Computed values

complex of one oxygen vacancy and 2 hydrogen atoms near the a-SiO$_{2}$/a-InGaZnO$_{4}$ interface, at a depth of 5.6 Å in amorphous SiO$_{2}$ from interface 2
functional: r²SCAN
remark: one site in one model; shallow levels aren't counted; the passivant doesn't stay bonded at the defect; includes a wider rearrangement of the stack; its depth differs with its charge
Fermi-level-independent charge state in the band gap of amorphous InGaZnO$_{4}$: 4 e

In replacing Al near the interface of an amorphous Al$_{2}$O$_{3}$ layer on amorphous InGaZnO$_{4}$, site in the amorphous Al$_{2}$O$_{3}$ film, 4.5 Å off interface 2, CN = 5 (O)
functional: TASK
remark: one site in one model; shallow levels aren't counted
Fermi-level-independent charge state in the band gap of amorphous InGaZnO$_{4}$: 0.00 e